When an O atom (bonded to 1 In and 3 Zn; 3.03 Å from the defect) at an O vacancy (charge 0; the missing O was bonded to 2 In and 2 Zn; nearest metals Zn at 1.6 Å, Zn at 1.8 Å, In at 1.9 Å, In at 2.8 Å and Zn at 2.9 Å) in a-InZnO (In:Zn = 1:3) is calculated with LAK on r2SCAN geometries (remark: such values missed their lab check; a learned potential made the glass), the ¹⁷O C_Q is -2.58 MHz.

When the precursor complex in the gas-phase ligand metathesis of NbCl5 with SiH3N(CH3)2 yielding Nb(N(CH3)2)Cl4 and SiH3Cl (singlet state) is calculated with ωB97X-D3(BJ), the d(Nb–Cl) for the bond broken by the reaction is 2.33 Å, the Mayer bond index of the Nb-Cl bond that the reaction cleaves is 1.08, the d(Si–N) for the bond broken by the reaction is 1.80 Å, the Mayer bond index of the Si-N bond that the reaction cleaves is 0.85, the niobium–nitrogen distance for the bond that the reaction forms is 2.44 Å and the MBO(Nb–N) for the bond formed during the reaction is 0.33.

When an O atom (neighbours Ga at 1.84 Å (which has 4 O), Ga at 1.86 Å (3 O), Ga at 1.94 Å (5 O); 3.21 Å from the defect) at an O vacancy holding one H (charge 0; as H on metal; the missing O was bonded to 3 Ga; nearest metals Ga at 1.6 Å, Ga at 1.8 Å, Ga at 2.0 Å, Ga at 3.5 Å and Ga at 3.5 Å) in a-GaZnO (Ga:Zn = 5:1) is calculated with r²SCAN (remark: not checked against measurements; a learned potential made the glass; the structure isn't a minimum in HSE06; this form is never the stable one in HSE06), the Fermi contact coupling A_iso of ¹⁷O is -39.6 MHz, the smallest-magnitude principal value of the ¹⁷O hyperfine tensor is -26.2 MHz, the intermediate-magnitude ¹⁷O A-tensor principal component is -26.3 MHz and the ¹⁷O hyperfine tensor eigenvalue of greatest magnitude is -66.4 MHz.

We ran r2SCAN+rVV10 on a vacuum-separated ZrO2 (001) slab containing 6 cation planes and constructed from the non-centrosymmetric orthorhombic structure (space group Pca2_1) (polar axis [001], 27 Å² surface cell with 1 × (N substituted for O on the P+ surface, H⁺ adsorbed on the P− surface)) (remark: not checked against measurements) and found that its ⟨M–O⟩ bond length of 2-coordinated O at the positive polar (P⁺) termination is 1.98 Å, its ⟨q_Bader⟩ of O_2c at the positive polar surface is -1.22 e, its ⟨M–O⟩ bond length of 4-coordinated O at the positive polar (P⁺) termination is 2.21 Å and its ⟨q_Bader⟩ of O_4c at the positive polar surface is -1.38 e.

When MoOF4 adsorbed on a full inhibitor layer of (dimethylamino)trimethylsilane (bound by SiMe3(NMe2) → SiC5H14N* + ½ H2; 2.0 per nm²), less one molecule per cell, on bare W(110) (1.48 nm² cell) is calculated with transition-state theory on rev-vdW-DF2//r2SCAN+rVV10 (remark: not checked against measurements; with estimated vibrations), the kB T² d ln k_des/dT for molecular desorption at 400 °C is 4.04 eV, the 250 °C rate constant for desorption as the intact molecule, as log10(k/s⁻¹) is -20.4, the 400 °C rate constant for desorption as the intact molecule, as log10(k/s⁻¹) is -11.7 and the 550 °C rate constant for desorption as the intact molecule, as log10(k/s⁻¹) is -6.2.

We ran PBEsol on the coincidence interface of B20 CoSi(001) with N-terminated TiN(111) (6:15 coincidence cell, rotation angle 0°, TiN strained by 1.5% and -2.4%) (remark: the same calculation in r2SCAN missed its lab check; an idealized interface; the interface was relaxed in a higher electronic state; its electronic or magnetic state is unsure) and found that its work of adhesion, Wad is 2.24 J m-2 and its separation energy of the interface, with interfacial atoms staying on their original sides is 2.24 J m-2.

We ran HSE06 ΔSCF on r2SCAN+rVV10 geometries on a surface O atom (bonded to 4 Mg, and to Zr of the adsorbate; 0.6 Å above the adsorbate-free surface's top heavy atom) beside intact adsorbed ZrCp(NMe2)3 on clean (100) surface of MgO (θ = 0.71 nm⁻²) (remark: its lab check passed, but had no case like this; a bond of the surface opens) and found that its O 1s binding energy (referenced to the vacuum level of the adsorbate-free surface, calibrated to one measured line) is 533.82 eV and its XPS chemical shift of O 1s from the substrate component is 0.12 eV.

We ran HSE06-D3(BJ)//r2SCAN+rVV10 on the etch step *PH + HI(g) → I (on 1 P) + *PH-H (HI splitting its H-I bond) on InP(100)-(2×2), ending in P dimers with one H each (surface area of 1.39 nm² per cell) (remark: not checked against measurements) and found that its initial-state adsorption energy E_ads (negative values indicate binding) is -0.43 eV and its reaction energy with the separated reactants as the zero of energy is 0.54 eV.